{"formula": "InTe5", "sg": "Cm", "xc": "r2SCAN+rVV10", "computed bandgap energy [eV]": 0.00}
{"formula": "orthorhombic zinc germanium nitride", "observed": "band gap = 3.2 eV", "xc": "an optimally tuned hybrid with spin-orbit coupling", "computed bandgap energy [eV]": 3.58}
{"formula": "BaGeTeO6", "sg": "P312", "xc": "HSE06 hybrid DFT", "computed bandgap energy [eV]": 5.07}
{"formula": "KZn4Sb3O12", "sg": "R3", "xc": "r2SCAN meta-GGA", "static εr": 9.7}
{"formula": "monoclinic InVO4", "sg": "C2/m", "observed": "InVO4 (phase not stated): density = 4.61 g/cm³ (crystalline phase)", "xc": "DFT (PBEsol)", "mass density [g/cm^3]": 4.60, "decomposition energy (negative if stable) [meV/atom]": 22}
{"formula": "CaTi2N3", "sg": "Immm", "xc": "revTPSS", "atomic volume [Å3/atom]": 11.8}
{"formula": "HfNiRh2", "sg": "P4/mmm", "xc": "r2SCAN meta-GGA", "mass density [g/cm^3]": 12.82, "decomposition energy (negative if stable) [meV/atom]": 2, "E_coh [eV/atom]": 6.17, "electronic density of states at the Fermi level N(EF) [per eV per atom]": 0.76}
{"formula": "Er4PdHg", "sg": "F-43m", "xc": "r2SCAN+rVV10", "shear modulus G [GPa]": 32, "Young's modulus (Y) [GPa]": 83}
{"formula": "DyMg5Sb4", "sg": "P-3m1", "case": "(0001) surface", "xc": "BEEF-vdW, on RPBE's structures", "ΔE_OH* (BEEF-vdW) [eV]": -2.04, "adsorption energy ΔE_Cl calculated with the BEEF-vdW functional [eV]": -2.52, "ΔΔE_ads(Cl − OH) from DFT with BEEF-vdW [eV]": -0.48}
{"formula": "HfZn2Al", "sg": "P4/mmm", "case": "(101) surface", "xc": "r2SCAN meta-GGA", "electron work function [eV]": 4.08}
{"formula": "Tm5Ni2In4", "sg": "Pbam", "xc": "r2SCAN meta-GGA", "atomic volume [Å3/atom]": 22.2}
{"formula": "wurtzite-derived orthorhombic zinc tin nitride", "sg": "Pna2_1", "xc": "HSE06 hybrid DFT", "computed bandgap energy [eV]": 1.33}
{"formula": "Y8Sc23RuO48", "sg": "P2", "xc": "r2SCAN meta-GGA", "remark": "the magnetic order is undecided", "total magnetic moment per atom [μ_B/atom]": 0.01}
{"formula": "TlCrF4", "sg": "C2/c", "xc": "r2SCAN+U", "E_f [eV/atom]": -2.73}
{"formula": "Ta2MoOs", "sg": "Fm-3m", "case": "(110) surface", "xc": "r2SCAN meta-GGA", "specific surface energy [J/m2]": 3.21}
{"formula": "SrIn2As2", "sg": "P6_3/mmc", "xc": "r2SCANh", "computed minimum direct energy gap [eV]": 0.43, "computed electronic band gap Eg with SOC included [eV]": 0.41, "mass density [g/cm^3]": 5.48, "decomposition energy (negative if stable) [meV/atom]": -66}
{"formula": "Ti3O3N2", "sg": "Cmcm", "xc": "HSE06 hybrid DFT", "atomic volume [Å3/atom]": 11.3}
{"formula": "Zn2GeS4", "sg": "I-4", "xc": "r2SCAN meta-GGA", "shallow-donor binding energy in the hydrogenic effective-mass approximation [meV]": 51.0, "effective donor Bohr radius aD [Å]": 16.1, "total (electronic + ionic) dielectric constant ε0 for screening of a point charge": 8.8}
{"formula": "Ta4Fe2N", "sg": "Fd-3m", "case": "neutral missing N atom (VN), N-rich", "xc": "r2SCAN meta-GGA", "formation energy E_f [eV]": 4.25}
{"formula": "AgAu31S16", "sg": "R-3m", "case": "(01-12) facet", "xc": "r2SCAN meta-GGA", "specific surface energy [J/m2]": 0.44}
{"formula": "CdBeSe2", "sg": "I-42d", "xc": "r2SCAN meta-GGA", "atomic volume [Å3/atom]": 22.2}
{"formula": "Ag24NiSb7O32", "sg": "C2", "xc": "HSE06 hybrid DFT", "computed minimum direct energy gap [eV]": 0.67}
{"formula": "Ba3Sc4O9", "sg": "R-3", "xc": "an optimally tuned hybrid (PBE-based)", "tuned short-range Fock exchange fraction α [%]": 24.5, "spatial spread of the Wannier orbital on which the hybrid functional is tuned [Å²]": 1.76}
{"formula": "ordered Cd0.75Zn0.25Te", "sg": "P-43m", "case": "neutral missing Cd atom (VCd), Cd-rich", "xc": "r2SCAN+rVV10", "formation energy E_f [eV]": 2.71}